DFT results

tetragonal SnSi₇C₈ (No. 115) was studied in r2SCAN meta-GGA, where its formation energy per atom equals -0.17 eV atom⁻¹. orthorhombic Cs₂HgIBr₃ (No. 71) was studied in optB88-vdW, where its formation energy per atom equals -1.45 eV atom⁻¹. Within DFT (PBEsol), hexagonal Zr₂Se (No. 194) is found to have a formation energy per atom of -0.93 eV atom⁻¹. Within LAK, Ba2V2O7 (C2/m) (remark: doubtful: it includes the strain energy of another functional's geometry) is found to have a formation energy per atom of -3.05 eV atom⁻¹. rhombohedral SrGaB₂S₆ (No. 148) was studied in r2SCAN meta-GGA, where its formation energy per atom equals -0.78 eV atom⁻¹. Within HSE06 hybrid DFT, tetragonal Ti₂Ta₂N₃ (No. 139) is found to have a formation energy per atom of -1.40 eV atom⁻¹. tetragonal TiNi₂B₂ (No. 139) was studied in rVV10, where its formation energy per atom equals -0.51 eV atom⁻¹. B11 TiAu (P4/nmm) was studied in RPA@r2SCAN (remark: doubtful: it includes the strain energy of another functional's geometry), where its formation energy per atom equals -0.44 eV atom⁻¹. orthorhombic La₆Al₃ZnCd₂ (No. 65) was studied in HSE06 hybrid DFT, where its formation energy per atom equals -0.41 eV atom⁻¹. tetragonal TiRuCuSn (No. 119) was studied in DFT-LDA, where its formation energy per atom equals -0.27 eV atom⁻¹. Within DFT-LDA, trigonal MgAl₂SnO₆ (No. 164) (remark: doubtful: it includes the strain energy of another functional's geometry) is found to have a formation energy per atom of -2.72 eV atom⁻¹. orthorhombic LaScGe₂ (No. 38) was studied in r2SCAN meta-GGA, where its formation energy per atom equals -0.80 eV atom⁻¹.